First-principles data

MACE-MPA-0+D3(BJ) (machine-learned potential) predicts that Al4 S1 Se2 Te1 (No. 156) has an elastic stiffness c44 of 10.28 GPa and a VRH Poisson's ratio of 0.277.

DFT (r2SCAN) predicts that La1 Lu1 O3 (No. 156) has an elastic stiffness c44 of 68.36 GPa.

PET-OMat-S (machine-learned potential) predicts that Cl1 O1 Pr1 (No. 129) has an elastic stiffness c44 of 26.23 GPa, a VRH Poisson's ratio of 0.306, a polycrystalline longitudinal sound velocity of 4.605 km/s, a transverse sound velocity vt of the polycrystalline aggregate of 2.433 km/s and a Debye temperature ΘD from the average sound velocity of 301.9 K.

MACE-MPA-0 (machine-learned potential) predicts that Ag2 Al1 Ga1 O4 (No. 164) has an elastic stiffness c44 of 29.23 GPa.

EAM (force field) predicts that Al1 Au2 Cu1 (No. 119) has an elastic stiffness c44 of 51.78 GPa and a VRH Poisson's ratio of 0.372.

DFT (PBE) predicts that Al1 As1 Ga1 Sb1 (No. 156) (remark: doubtful) has an elastic stiffness c44 of 29.78 GPa, a VRH Poisson's ratio of 0.314, a HV (empirical estimate) of 3.457 GPa, a polycrystalline longitudinal sound velocity of 4.304 km/s, a transverse sound velocity vt of the polycrystalline aggregate of 2.242 km/s and a Debye temperature ΘD from the average sound velocity of 249.8 K.

DFT (PBE) gives CaF2-type NiSi₂ an elastic stiffness c44 of 66.03 GPa, a VRH Poisson's ratio of 0.347, a polycrystalline longitudinal sound velocity of 6.568 km/s, a transverse sound velocity vt of the polycrystalline aggregate of 3.178 km/s and a Debye temperature ΘD from the average sound velocity of 445.4 K.

MACE-MPA-0 (machine-learned potential) gives As1 Li1 O3 (No. 167) an elastic stiffness c44 of 12.33 GPa, a VRH Poisson's ratio of 0.287, a polycrystalline longitudinal sound velocity of 3.803 km/s, a transverse sound velocity vt of the polycrystalline aggregate of 2.077 km/s and a Debye temperature ΘD from the average sound velocity of 303.8 K.